{"compound": "BiInO4", "space_group": "Cmmm, #65", "method": "GW (G0W0@HSE06)", "computed bandgap [eV]": 1.27}
{"compound": "FeSn2(BO3)2", "space_group": "C2/m", "method": "GW (G0W0@r2SCAN)", "computed bandgap [eV]": 1.20}
{"compound": "FeI3Cl4", "space_group": "Imm2, #44", "method": "r2SCAN+U+rVV10", "a-axis hole effective mass [m₀]": 3.1, "effective mass of holes in the b direction [m₀]": 4.7, "hole mass parallel to the c-axis [m₀]": 5.8}
{"compound": "Bi3PdO7", "space_group": "C2221", "method": "DFT-r2SCAN", "ħω_p [eV]": 1.32, "Fermi velocity v_F (rms) [×10⁵ m/s]": 1.47, "ρ_0λ product [×10⁻¹⁶ Ω m²]": 44.9, "lowest plasma frequency ω_p [eV]": 1.02, "ω_p,max [eV]": 1.72, "resistivity × MFP along the best axis [×10⁻¹⁶ Ω m²]": 28.1}
{"compound": "TaNbFe", "space_group": "I4mm, #107", "method": "DFT-r2SCAN", "first-neighbor distance r(Ta–Fe) [Å]": 2.67, "first-neighbor distance r(Nb–Fe) [Å]": 2.69}
{"compound": "K3Ho2YO6", "space_group": "C2/m, #12", "method": "DFT-r2SCAN", "⟨q_Bader⟩(K) [e]": 0.81, "⟨q_Bader⟩(Ho) [e]": 2.12, "⟨q_Bader⟩(Y) [e]": 2.16, "⟨q_Bader⟩(O) [e]": -1.47}
{"compound": "C10H15N3O4", "space_group": "Pc", "method": "r2SCAN+rVV10", "band-gap shift per unit pressure [meV/GPa]": -121, "computed volume deformation potential of the band gap a_V [eV]": 1.64, "computed volume deformation potential of the minimum direct band gap [eV]": 1.13, "bulk modulus under hydrostatic loading [GPa]": 13.6}
{"compound": "C8H12N6O7", "space_group": "P21, #4", "method": "r2SCAN+rVV10 shifted to the HSE06 gap", "long-wavelength limit of the optical refractive index n_∞": 1.72, "optical permittivity ε_opt": 2.97, "refractive index at 589 nm": 1.77, "optical birefringence (λ → ∞)": 0.187, "birefringence at 589 nm": 0.208, "ν_d": 21}
{"compound": "ScTi3N4", "space_group": "Cmmm, #65", "method": "DFT-r2SCAN", "intensity reflection coefficient at 450 nm [%]": 13, "intensity reflection coefficient at 550 nm [%]": 42, "intensity reflection coefficient at 633 nm [%]": 74, "intensity reflection coefficient at 650 nm [%]": 78}
{"compound": "YMgSi2", "space_group": "I41/amd, #141", "method": "DFT-r2SCAN", "⟨q_Bader⟩(Y) [e]": 1.63, "⟨q_Bader⟩(Mg) [e]": 1.43, "⟨q_Bader⟩(Si) [e]": -1.53}
{"compound": "Ca2MnGe2", "space_group": "C2/m, #12", "method": "DFT-r2SCAN", "largest on-site spin moment (sphere-integrated) [Bohr magnetons]": 3.86}
{"compound": "EuGa3(BO3)4", "space_group": "C2, #5", "method": "DFT-r2SCAN", "net magnetic moment μ [Bohr magnetons per atom]": 0.30}
{"compound": "BaPbGeO4", "space_group": "P212121, #19", "method": "DFT-r2SCAN", "band-gap shift per unit pressure [meV/GPa]": -10.6, "computed volume deformation potential of the band gap a_V [eV]": 0.53, "computed volume deformation potential of the minimum direct band gap [eV]": 0.24, "bulk modulus under hydrostatic loading [GPa]": 49.8}
{"compound": "Tl2CN2", "space_group": "P-1", "method": "r2SCAN+rVV10", "bulk elastic modulus [GPa]": 20}
{"compound": "Mg6PtZn5", "space_group": "P2/m", "method": "DFT-r2SCAN", "Pt 5d projected DOS at the Fermi level (states/eV per Pt atom)": 0.13, "Zn 3d projected DOS at the Fermi level (states/eV per Zn atom)": 0.004}
{"compound": "CsNa2TlF6", "space_group": "R3", "method": "r2SCAN + spin-orbit coupling", "spin-orbit-induced spin splitting in the valence band [meV]": 29, "linear-in-k valence-band spin-splitting parameter [eV Å]": 0.13, "CB spin splitting [meV]": 0.00}